Simulation summary

r2SCAN+rVV10//rev-vdW-DF2 gives CH3CCH adsorbed on Rh(100) (remark: the same calculation in rev-vdW-DF2 missed its lab check on binding energies) a harmonic free energy of adsorption at 10 Pa and 200 °C of -2.34 eV, a harmonic free energy of adsorption at 10 Pa and 300 °C of -2.07 eV and a harmonic free energy of adsorption at 10 Pa and 400 °C of -1.81 eV.
rev-vdW-DF2 predicts that CH3C(CH2)OH on the mixed aluminum/ruthenium-terminated RuAl (110) surface (remark: this method missed its lab check on binding energies) has a harmonic free energy of adsorption at 10 Pa and 200 °C of -0.08 eV, a harmonic free energy of adsorption at 10 Pa and 300 °C of 0.21 eV and a harmonic free energy of adsorption at 10 Pa and 400 °C of 0.49 eV.
optB88-vdW//rev-vdW-DF2 predicts that CH3CH2CH3 adsorbed on the Ir(100) surface (remark: the same calculation in rev-vdW-DF2 missed its lab check on binding energies) has a harmonic free energy of adsorption at 10 Pa and 200 °C of 0.55 eV, a harmonic free energy of adsorption at 10 Pa and 300 °C of 0.77 eV and a harmonic free energy of adsorption at 10 Pa and 400 °C of 0.99 eV.
r2SCAN+rVV10//rev-vdW-DF2 gives CH3NCH2 on aluminum-terminated D0₂₃-structured ZrAl3(110) (remark: the same calculation in rev-vdW-DF2 missed its lab check on binding energies) a harmonic free energy of adsorption at 10 Pa and 200 °C of -0.31 eV, a harmonic free energy of adsorption at 10 Pa and 300 °C of -0.03 eV and a harmonic free energy of adsorption at 10 Pa and 400 °C of 0.25 eV.
optB88-vdW//rev-vdW-DF2 predicts that AlH2I adsorbed on Al/Cu-terminated η2-CuAl(001) (axes b < c < a) (remark: the same calculation in rev-vdW-DF2 missed its lab check on binding energies) has a harmonic free energy of adsorption at 10 Pa and 200 °C of -0.88 eV, a harmonic free energy of adsorption at 10 Pa and 300 °C of -0.62 eV and a harmonic free energy of adsorption at 10 Pa and 400 °C of -0.35 eV.
optB88-vdW//rev-vdW-DF2 predicts that AlCpI2 adsorbed on Al-terminated Ni2Al3(10-11) (remark: the same calculation in rev-vdW-DF2 missed its lab check on binding energies; an adsorbate's ring lies on the surface, and has nearly left its metal; some starts fell apart, so it may be short-lived) has a harmonic free energy of adsorption at 10 Pa and 200 °C of -1.45 eV, a harmonic free energy of adsorption at 10 Pa and 300 °C of -1.14 eV and a harmonic free energy of adsorption at 10 Pa and 400 °C of -0.83 eV.
r2SCAN+rVV10//rev-vdW-DF2 predicts that Ti(CH3)2Cp2 adsorbed on Si/Ti-terminated Ti5Si3(0001) (remark: the same calculation in rev-vdW-DF2 missed its lab check on binding energies; run without spin, with rev-vdW-DF2's change with spin added; the program warned about an electronic state) has a harmonic free energy of adsorption at 10 Pa and 200 °C of -0.56 eV, a harmonic free energy of adsorption at 10 Pa and 300 °C of -0.28 eV and a harmonic free energy of adsorption at 10 Pa and 400 °C of 0.01 eV.
optB88-vdW//rev-vdW-DF2 gives SiH3F on ZrSi2(021) (axes c < a < b), Si termination (remark: the same calculation in rev-vdW-DF2 missed its lab check on binding energies) a harmonic free energy of adsorption at 10 Pa and 200 °C of 0.64 eV, a harmonic free energy of adsorption at 10 Pa and 300 °C of 0.87 eV and a harmonic free energy of adsorption at 10 Pa and 400 °C of 1.09 eV.
rev-vdW-DF2 gives cyclo[CH2CH2CH2CH2CH2]* on Pt(111) (remark: this method missed its lab check on binding energies) a harmonic free energy of adsorption at 10 Pa and 200 °C of 0.50 eV, a harmonic free energy of adsorption at 10 Pa and 300 °C of 0.74 eV and a harmonic free energy of adsorption at 10 Pa and 400 °C of 0.98 eV.
r2SCAN+rVV10//rev-vdW-DF2 predicts that Ni(acac)2 adsorbed on Al-terminated NiAl(100) (acac: acetylacetonate) (remark: the same calculation in rev-vdW-DF2 missed its lab check on binding energies) has a harmonic free energy of adsorption at 10 Pa and 200 °C of -5.42 eV, a harmonic free energy of adsorption at 10 Pa and 300 °C of -5.07 eV and a harmonic free energy of adsorption at 10 Pa and 400 °C of -4.71 eV.
r2SCAN+rVV10//rev-vdW-DF2 gives C2H6 adsorbed on Sc/Si-terminated ScSi(010) (axes c < a < b) (remark: the same calculation in rev-vdW-DF2 missed its lab check on binding energies) a harmonic free energy of adsorption at 10 Pa and 200 °C of 0.61 eV, a harmonic free energy of adsorption at 10 Pa and 300 °C of 0.81 eV and a harmonic free energy of adsorption at 10 Pa and 400 °C of 1.01 eV.
optB88-vdW//rev-vdW-DF2 predicts that Al(Me-amd)(CH3)2 adsorbed on Al-terminated θ-CuAl2(001) (Me-amd: N,N'-dimethylacetamidinate) (remark: the same calculation in rev-vdW-DF2 missed its lab check on binding energies; some starts fell apart, so it may be short-lived) has a harmonic free energy of adsorption at 10 Pa and 200 °C of -0.23 eV and a harmonic free energy of adsorption at 10 Pa and 300 °C of 0.13 eV.